Calculated properties

Q: What does r²SCAN give for VMo2 (C2/m)?
A: The formation energy from the elements is -0.12 eV per atom.

Task: estimate the the study of a defect (r2SCAN, along one configuration coordinate) result for substitutional K on the Pb site in Pb4TiO6 (Cc, no. 9).
Answer: full width at half-maximum (FWHM) of the defect-related PL band at 300 K 0.56 eV and total Huang-Rhys (HR) factor of the defect centre 16.3

Q: What does HSE06, as a correction to r2SCAN+rVV10 give for a silicon monoselenide(100) slab (Pnma, no. 62)?
A: The HSE06-calculated ionization energy (IE) is 4.74 eV and the HSE06 electron affinity is 4.02 eV.

Q: What does r2SCAN+rVV10 give for a lithium borocarbide(11-20) slab (P6_3/mmc, no. 194) (remark: about 0.9 eV more on a face of like energy)?
A: The depth of the valence band maximum below the vacuum level in semilocal DFT is 3.90 eV and the electron affinity (semilocal DFT) is 2.83 eV.

Task: estimate the HSE06 result for Ca2Hf3O8 (C2/m, no. 12).
Answer: net magnetization 0.00 μB per atom

Q: What does r²SCAN give for Ti2Al (I4/mcm, no. 140)?
A: The formation energy from the elements is -0.19 eV per atom.

Q: What does r²SCAN give for a MnNi3Ga(010) slab (C2/c, no. 15)?
A: The specific surface energy is 2.03 J/m^2.

Task: estimate the r2SCAN+rVV10 result for a La3PtI3(211) slab (I4_132, no. 214).
Answer: vacuum work function 3.02 eV

Q: What does HSE06 give for Ba3Lu4O9 (R3, no. 146)?
A: The smallest HSE06 direct gap between the first and second conduction bands near the band edge (up to 5 eV) is 0.79 eV.

Q: What does HSE06 give for In3O3N (R-3m, no. 166)?
A: The computed minimum direct energy gap is 1.41 eV, the computed E_g (with SOC) is 1.40 eV, the calculated density is 7.08 g/cm3 and the decomposition energy (negative if stable) is 71 meV per atom.

Task: estimate the r2SCANh result for Y27GeN26 (Fm-3m, no. 225) (remark: the magnetic order is undecided).
Answer: highest magnetic moment on any atom 0.18 Bohr magnetons and saturation magnetic polarisation J_s 0.01 T

Q: What does r²SCAN give for an Y5Ru2(111) slab (C2/c, no. 15)?
A: The vacuum work function is 2.75 eV.

Q: What does r2SCAN+U give for Al2MoO6 (Pbcn, no. 60)?
A: The B_0 is 233 GPa.

Q: What does r²SCAN give for SrPd2Zn9 (I41/amd)?
A: The net magnetization is 0.00 μB per atom.

Q: What does r²SCAN give for a CaZnBi2(101) slab (I4/mmm, no. 139)?
A: The specific surface energy is 0.42 J/m^2.

Q: What does r²SCAN give for a CaTe2O5(011) slab (P2_1/c, no. 14)?
A: The specific surface energy is 0.41 J/m^2.

Q: What does DD-r2SCANH with spin-orbit coupling give for CaPb2O3 (Pnma, no. 62)?
A: The computed E_gap is 3.00 eV.

Task: estimate the r2SCAN+rVV10 result for the (100) surface of Na2HgSiSe4 (I-42m).
Answer: specific surface energy 0.32 J/m^2

Task: estimate the r²SCAN result for a Zr4BN3(010) slab (Cmmm, no. 65) (remark: on the Zr2BN side of (010), next to B and Zr).
Answer: H2 dissociation barrier starting from the gas-phase molecule at the r2SCAN level 0.214 eV, r2SCAN activation energy for dissociation of adsorbed H2 0.38 eV, r2SCAN TS energy for H2 dissociation relative to the gas-phase molecule and clean surface 0.21 eV and H2 dissociated-state energy with the fragments next to each other (r2SCAN meta-GGA) -0.38 eV

Q: What does r2SCAN+rVV10 give for Sc2GeTe4 (R-3m, no. 166)?
A: The formation energy from the elements is -0.97 eV per atom.

Q: What does r²SCAN give for Co3ZnN (Pm-3m)?
A: The highest magnetic moment on any atom is 1.19 Bohr magnetons, the saturation magnetic polarisation J_s is 0.81 T, the magnitude of the spin polarization at the Fermi level is 35 % and the ferromagnetic stabilization energy relative to the lowest competing magnetic order is 43 meV per magnetic atom.

Q: What does r²SCAN give for a Fe2Co13(010) slab (C2/m, no. 12)?
A: The non-dissociative H2O adsorption energy with the r2SCAN functional is -0.58 eV.

Task: estimate the r²SCAN result for Ac2SnTe (P4/mmm, no. 123).
Answer: mean atomic volume 39.1 Å3/atom

Q: What does r²SCAN give for Ta6Mo5Ni (Immm, no. 71)?
A: The mean atomic volume is 16.3 Å3/atom.